Relaxed structures from a DFT study of Si on Ga's site next to a vacancy of Ga in GaP (F-43m)

They can include metastable forms and reference structures, such as a clean host or a free molecule. Learned potentials proposed many of the starting structures, and made any amorphous part.

A periodic cell (Ga126P128Si, charge -1, net moment 1 μB), relaxed in r2SCAN:
255
Lattice="-10.9039 10.9039 10.9039 10.9039 -10.9039 10.9039 10.9039 10.9039 -10.9039" pbc="T T T"
P 12.116 9.679 -9.615
Ga 10.975 8.228 -8.222
Ga 8.222 10.887 -8.196
P 6.819 6.817 -6.815
P 12.261 6.814 -6.812
P 9.556 9.523 -6.814
P 6.834 12.256 -6.825
Ga 5.455 5.453 -5.455
Ga 10.908 5.456 -5.455
Ga 8.187 8.182 -5.455
Ga 5.461 10.903 -5.456
P 6.815 4.089 -4.09
P 12.265 4.086 -4.085
P 9.542 6.812 -4.086
P 6.815 9.538 -4.087
P 4.092 12.269 -4.092
Ga 5.442 2.728 -2.728
Ga 10.901 2.723 -2.725
Ga 13.643 5.439 -2.727
Ga 8.178 5.452 -2.727
Ga 5.449 8.174 -2.728
Ga 10.911 8.175 -2.73
Ga 2.727 10.905 -2.727
Ga 8.177 10.907 -2.727
Ga 5.442 13.643 -2.723
P 6.806 1.363 -1.36
P 12.265 1.36 -1.361
P 4.089 4.086 -1.358
P 9.539 4.086 -1.361
P 15.015 4.065 -1.365
P 1.364 6.807 -1.363
P 6.816 6.816 -1.362
P 12.276 6.806 -1.363
P 4.087 9.54 -1.363
P 9.544 9.54 -1.365
P 1.363 12.271 -1.365
P 6.809 12.273 -1.364
P 4.074 15.013 -1.365
P 1.232 1.263 -1.217
Ga 2.679 2.668 -0.072
Ga 5.424 0.004 0.005
Ga 10.899 -0.002 0.002
Ga 8.168 2.725 0.001
Ga 13.636 2.72 0
Ga 0.008 5.435 0.008
Ga 5.448 5.447 -0.006
Ga 10.906 5.448 -0.001
Ga 2.725 8.172 -0.001
Ga 8.18 8.177 -0.004
Ga 0.002 10.906 0.001
Ga 5.448 10.907 -0.002
Ga 2.719 13.644 0
P 15.014 1.358 1.347
P 17.75 4.044 1.335
P 6.805 -1.362 1.363
P 12.266 -1.362 1.364
P -1.307 1.323 1.362
P 4.062 1.361 1.362
P 9.537 1.362 1.364
P 1.383 4.077 1.352
P 6.809 4.09 1.369
P 12.272 4.086 1.363
P -1.36 6.81 1.362
P 4.091 6.814 1.364
P 9.541 6.813 1.363
P 1.364 9.539 1.365
P 6.814 9.542 1.359
P -1.363 12.27 1.363
P 4.084 12.272 1.36
P 1.357 15.009 1.358
Ga 5.435 -2.726 2.726
Ga 10.902 -2.727 2.728
Ga 2.671 -0.062 2.671
Ga 8.169 -0.004 2.725
Ga 13.641 -0.001 2.72
Ga 0.028 2.7 2.709
Ga 5.431 2.71 2.711
Ga 10.903 2.725 2.725
Ga 16.376 2.716 2.721
Ga 2.723 5.442 2.718
Ga 8.175 5.453 2.73
Ga 13.634 5.451 2.729
Ga -0.002 8.175 2.729
Ga 5.452 8.177 2.722
Ga 10.909 8.172 2.725
Ga -2.728 10.908 2.728
Ga 2.726 10.908 2.726
Ga 8.179 10.901 2.721
Ga 0 13.643 2.72
Ga 5.447 13.637 2.721
Ga 2.724 16.373 2.724
P 6.813 -4.088 4.089
P 12.264 -4.091 4.089
P 4.082 -1.358 4.085
P 9.539 -1.362 4.089
P 14.996 -1.364 4.088
P 1.382 1.352 4.09
P 6.809 1.363 4.086
P 12.274 1.365 4.085
P -1.352 4.075 4.08
P 4.089 4.088 4.089
P 9.542 4.09 4.09
P 15.003 4.084 4.083
P 1.366 6.813 4.088
P 6.814 6.827 4.099
P 12.272 6.817 4.094
P -1.367 9.54 4.091
P 4.093 9.541 4.093
P 9.543 9.539 4.084
P -4.092 12.267 4.092
P 1.358 12.27 4.086
P 6.814 12.269 4.08
P -1.365 15.007 4.078
P 4.086 14.996 4.086
Ga 2.729 -2.729 5.441
Ga 0.002 0.002 5.441
Ga 5.446 -0.007 5.446
Ga 10.906 0 5.449
Ga -2.72 2.723 5.448
Ga 2.725 2.719 5.448
Ga 8.173 2.722 5.447
Ga 0.001 5.447 5.449
Ga 5.451 5.447 5.45
Ga 5.447 10.923 5.443
Ga -2.726 13.641 5.443
Ga 2.72 13.637 5.446
Ga 5.451 -5.451 5.45
Ga 10.908 -5.46 5.459
Ga 8.177 -2.728 5.454
Ga 13.631 -2.728 5.451
Ga 13.632 2.733 5.454
Ga -5.457 5.456 5.457
Ga 10.901 5.458 5.456
Ga -2.734 8.176 5.453
Ga 2.724 8.178 5.452
Ga 8.199 8.176 5.459
Ga -5.464 10.912 5.466
Ga -0.005 10.907 5.451
Ga 10.899 10.877 5.479
Ga 8.168 13.604 5.474
P 6.819 -6.813 6.816
P 4.091 -4.091 6.817
P 9.542 -4.091 6.815
P 14.988 -4.095 6.814
P 1.365 -1.365 6.812
P 6.816 -1.363 6.817
P 12.267 -1.364 6.815
P -1.36 1.363 6.816
P 4.092 1.361 6.817
P 9.542 1.364 6.813
P -4.089 4.089 6.812
P 1.37 4.093 6.816
P 6.815 4.087 6.814
P 12.269 4.099 6.819
P -6.82 6.822 6.821
P -1.366 6.812 6.813
P 4.101 6.827 6.814
P 9.547 6.823 6.826
P -4.099 9.538 6.819
P 1.359 9.541 6.815
P 6.839 9.585 6.835
P -6.83 12.26 6.832
P -1.368 12.27 6.813
P 4.08 12.266 6.811
P 9.499 12.213 6.881
Ga 8.193 -5.46 8.186
Ga 13.626 -5.474 8.176
Ga 5.456 -2.729 8.179
Ga 10.907 -2.731 8.181
Ga 2.726 -0.003 8.174
Ga 8.179 -0.001 8.179
Ga 0 2.73 8.177
Ga 5.452 2.723 8.178
Ga 10.902 2.733 8.177
Ga -2.735 5.458 8.181
Ga 2.732 5.457 8.18
Ga 8.177 5.454 8.174
Ga 13.598 5.495 8.196
Ga -5.482 8.201 8.199
Ga -0.006 8.177 8.179
Ga 5.464 8.175 8.197
Ga 10.832 8.262 8.214
Si 8.208 10.827 8.195
Ga -2.737 10.907 8.18
Ga 2.721 10.901 8.179
Ga 5.471 13.609 8.157
Ga 10.985 -8.245 8.258
Ga -8.252 10.983 8.262
P 9.563 -6.825 9.525
P 6.822 -4.094 9.541
P 4.091 -1.365 9.542
P 9.543 -1.364 9.543
P 1.363 1.363 9.541
P 6.815 1.363 9.545
P -1.366 4.092 9.541
P 4.087 4.087 9.543
P 9.543 4.097 9.541
P -4.101 6.823 9.541
P 1.361 6.815 9.543
P 6.818 6.81 9.545
P 12.234 6.875 9.549
P -1.369 9.539 9.543
P 4.088 9.539 9.541
P 6.875 12.2 9.482
P -6.852 9.557 9.553
P 9.553 9.715 9.577
Ga 8.208 8.239 10.827
Ga 8.266 -8.239 10.884
Ga 5.473 -5.471 10.902
Ga 2.734 -2.733 10.904
Ga 8.181 -2.728 10.908
Ga 0.002 -0.002 10.903
Ga 5.449 0.001 10.909
Ga -2.732 2.731 10.905
Ga 2.724 2.724 10.907
Ga 8.18 2.733 10.902
Ga -5.475 5.476 10.911
Ga -0.003 5.451 10.909
Ga 5.453 5.451 10.902
Ga 10.896 5.486 10.901
Ga -2.737 8.177 10.912
Ga 2.725 8.174 10.909
Ga 5.476 10.875 10.902
Ga -8.271 8.276 10.969
P 9.544 6.866 12.247
P 4.101 -4.103 12.265
P 1.367 -1.367 12.267
P 6.815 -1.364 12.269
P -1.364 1.364 12.265
P 4.084 1.363 12.276
P -4.098 4.098 12.263
P 1.36 4.086 12.272
P 6.819 4.095 12.268
P -6.845 6.844 12.257
P -1.367 6.809 12.275
P 4.09 6.813 12.269
P 6.831 9.529 12.265
Ga 8.187 -5.474 13.618
Ga 5.452 -2.729 13.634
Ga 2.718 -0.001 13.645
Ga -0.001 2.72 13.638
Ga 5.455 2.731 13.631
Ga -2.73 5.44 13.643
Ga 2.727 5.451 13.633
Ga 8.193 5.486 13.602
Ga 5.461 8.179 13.627
P 6.818 -4.102 14.985
P 4.087 -1.365 15
P 1.347 1.36 15.015
P -1.367 4.068 15.013
P 4.087 4.087 14.994
Ga 2.714 -2.71 16.377
Ga 2.729 2.724 16.37
P 1.344 4.07 17.719
P 1.365 -1.349 17.75

A periodic cell (Ga126P128Si, charge -2), relaxed in r2SCAN:
255
Lattice="-10.9039 10.9039 10.9039 10.9039 -10.9039 10.9039 10.9039 10.9039 -10.9039" pbc="T T T"
P 12.268 6.826 -6.827
P 9.538 9.54 -6.814
Ga 8.174 8.173 -5.453
Ga 8.176 13.623 -5.463
Ga 13.632 8.173 -5.447
Ga 10.902 10.899 -5.45
P 6.808 4.086 -4.088
P 4.085 6.81 -4.087
P 9.54 6.813 -4.088
P 14.995 6.808 -4.091
P 6.813 9.541 -4.09
P 9.538 12.264 -4.089
P 6.815 14.99 -4.095
Ga 10.912 2.727 -2.726
Ga 16.417 2.657 -2.655
Ga 8.174 5.448 -2.724
Ga 13.636 5.444 -2.716
Ga 5.447 8.175 -2.726
Ga 10.9 8.178 -2.719
Ga 8.175 10.902 -2.722
Ga 5.453 13.628 -2.726
Ga 2.722 16.359 -2.722
P 4.064 4.066 -1.362
P 9.542 4.089 -1.363
P 14.997 4.08 -1.372
P 6.805 6.807 -1.361
P 12.265 6.815 -1.362
P 4.086 9.539 -1.362
P 9.536 9.54 -1.358
P 1.363 12.267 -1.364
P 6.813 12.266 -1.359
P 4.089 14.992 -1.363
Ga 16.408 0.084 -0.075
Ga 19.001 2.646 -0.108
Ga 10.913 0.004 -0.002
Ga 2.695 2.696 0.007
Ga 8.178 2.725 0
Ga 13.638 2.731 0.002
Ga 5.434 5.437 0.001
Ga 16.358 5.427 0
Ga 10.9 5.458 0.008
Ga 2.718 8.171 -0.002
Ga 8.168 8.176 0.01
Ga 13.628 8.176 0.007
Ga 5.451 10.899 0.009
Ga 2.73 13.625 0.006
Ga 0.002 16.362 0.003
Ga 5.448 16.356 0.004
Ga 2.713 19.08 -0.02
P 1.336 -1.317 1.337
P 20.483 1.307 1.29
P 6.817 -1.364 1.364
P 4.093 1.363 1.363
P 9.543 1.366 1.366
P 14.992 1.356 1.357
P 1.356 4.087 1.356
P 6.816 4.087 1.361
P 12.263 4.092 1.365
P 17.741 4.062 1.351
P 4.085 6.813 1.362
P 9.539 6.819 1.369
P 14.997 6.808 1.364
P 1.361 9.54 1.362
P 6.813 9.541 1.372
P 12.264 9.539 1.368
P -1.365 12.267 1.364
P 4.091 12.266 1.37
P 9.537 12.267 1.371
P 1.363 14.991 1.364
P 6.809 14.994 1.37
Ga 5.456 -2.731 2.729
Ga 2.728 0.015 2.729
Ga 8.181 0.002 2.728
Ga 13.632 0.01 2.719
Ga 19.084 -0.028 2.691
Ga 0.006 2.696 2.695
Ga 5.453 2.731 2.728
Ga 10.9 2.739 2.737
Ga 16.351 2.726 2.707
Ga 2.722 5.449 2.723
Ga 8.168 5.462 2.734
Ga 13.622 5.458 2.733
Ga -0.003 8.171 2.719
Ga 5.448 8.175 2.741
Ga 2.735 10.892 2.736
Ga 0.005 13.625 2.731
Ga 2.731 16.347 2.732
Ga -2.723 16.359 2.723
Ga -0.021 19.08 2.714
Ga 10.881 8.2 2.75
Ga 8.175 10.905 2.756
Ga 5.469 13.61 2.752
P 4.084 -1.364 4.084
P 9.541 -1.365 4.09
P 14.992 -1.363 4.083
P 1.362 1.363 4.094
P 6.817 1.367 4.092
P 12.263 1.365 4.092
P 17.733 1.36 4.063
P -1.362 4.066 4.064
P 4.089 4.09 4.089
P 9.54 4.107 4.102
P 14.993 4.088 4.087
P -4.087 6.81 4.086
P 1.361 6.813 4.086
P 6.822 6.822 4.095
P 12.259 6.822 4.093
P -1.363 9.539 4.087
P 4.099 9.548 4.1
P 9.532 9.547 4.116
P 1.369 12.266 4.092
P 6.818 12.261 4.117
P -1.364 14.992 4.09
P 4.092 14.988 4.093
Ga 13.631 -2.727 5.447
Ga 16.363 0 5.435
Ga 0 5.437 5.435
Ga -2.727 8.175 5.448
Ga 2.74 8.175 5.449
Ga 0.003 16.356 5.449
Ga 8.18 -2.736 5.452
Ga 5.451 0.002 5.452
Ga 10.901 0.003 5.454
Ga 2.727 2.731 5.454
Ga 8.176 2.741 5.459
Ga 13.625 2.733 5.452
Ga 5.45 5.47 5.451
Ga 10.884 5.493 5.483
Ga 16.35 5.453 5.45
Ga 13.608 8.194 5.463
Ga 8.096 8.253 5.516
Ga 5.525 10.832 5.526
Ga 0.008 10.899 5.452
Ga -2.727 13.628 5.454
Ga 2.751 13.61 5.47
Ga 5.47 16.328 5.471
P 9.538 -4.1 6.815
P 1.363 -1.364 6.818
P 6.812 -1.367 6.813
P 12.265 -1.365 6.814
P 4.091 1.367 6.818
P 9.539 1.367 6.817
P 14.997 1.363 6.807
P 1.36 4.087 6.816
P 6.819 4.107 6.82
P 12.261 4.098 6.815
P -1.362 6.807 6.806
P 4.094 6.822 6.823
P 14.987 6.818 6.812
P 9.533 6.871 6.837
P -4.091 9.541 6.813
P 1.371 9.541 6.814
P 12.236 9.552 6.805
P -1.36 12.266 6.814
P 4.117 12.261 6.819
P 1.369 14.994 6.81
P 6.817 14.959 6.818
P 6.94 9.661 6.941
P 9.404 12.131 6.927
Ga 5.515 8.253 8.097
Ga 8.17 -5.483 8.17
Ga 13.614 -5.465 8.17
Ga 5.451 -2.736 8.181
Ga 10.898 -2.735 8.173
Ga 2.727 0.002 8.182
Ga 8.175 0 8.176
Ga 13.631 -0.001 8.174
Ga -0.001 2.725 8.179
Ga 5.458 2.741 8.177
Ga 10.902 2.734 8.182
Ga -2.725 5.448 8.175
Ga 2.734 5.462 8.168
Ga 8.182 5.493 8.183
Ga -5.454 8.173 8.175
Ga 0.009 8.176 8.168
Ga 10.869 8.259 8.247
Ga -2.723 10.902 8.176
Ga 2.755 10.905 8.176
Ga -5.464 13.623 8.177
P 6.926 12.131 9.405
P 9.531 -6.844 9.532
P 6.814 -4.1 9.539
P 12.26 -4.097 9.539
P 4.089 -1.365 9.542
P 9.537 -1.366 9.538
P 1.365 1.366 9.544
P 6.816 1.367 9.54
P -1.364 4.089 9.543
P 4.101 4.107 9.541
P 9.539 4.098 9.54
P -4.089 6.813 9.54
P 1.368 6.819 9.539
P 12.258 6.818 9.532
P 6.836 6.871 9.534
P -6.815 9.54 9.539
P -1.359 9.54 9.537
P 4.115 9.547 9.533
P 9.51 9.709 9.511
P -4.09 12.264 9.539
P 1.37 12.267 9.538
Ga 10.879 -5.475 10.88
Ga 8.172 -2.735 10.899
Ga -0.003 0.004 10.913
Ga 5.453 0.002 10.902
Ga 10.902 -0.003 10.903
Ga -2.727 2.727 10.913
Ga 2.736 2.739 10.901
Ga 8.181 2.734 10.903
Ga 0.007 5.458 10.9
Ga 5.482 5.493 10.885
Ga -2.72 8.178 10.901
Ga 2.749 8.2 10.882
Ga 8.246 8.259 10.87
Si 10.869 10.83 10.87
Ga -5.45 10.899 10.903
P 6.804 9.552 12.237
P 9.539 -4.097 12.261
P 6.813 -1.365 12.266
P 4.091 1.365 12.263
P 1.365 4.092 12.264
P 6.814 4.098 12.262
P -6.828 6.826 12.269
P -1.363 6.815 12.266
P 4.092 6.822 12.26
P 9.531 6.818 12.259
P 1.367 9.539 12.265
Ga 8.169 -5.465 13.615
Ga 5.446 -2.727 13.632
Ga 2.718 0.01 13.633
Ga 8.173 -0.001 13.632
Ga 0.002 2.731 13.639
Ga 5.451 2.733 13.626
Ga -2.717 5.444 13.637
Ga 2.732 5.458 13.623
Ga 0.006 8.176 13.628
Ga 5.462 8.194 13.609
P 4.082 -1.363 14.993
P 1.357 1.356 14.993
P 6.806 1.363 14.998
P -1.372 4.08 14.998
P 4.086 4.088 14.994
P -4.092 6.808 14.996
P 1.363 6.808 14.998
P 6.811 6.818 14.988
Ga 5.434 0 16.364
Ga -0.075 0.084 16.409
Ga -2.656 2.657 16.418
Ga 2.706 2.726 16.352
Ga -0.001 5.427 16.359
Ga 5.449 5.453 16.351
P 4.062 1.36 17.734
P 1.351 4.062 17.742
Ga -0.109 2.646 19.002
Ga 2.69 -0.028 19.085
P 1.289 1.307 20.484
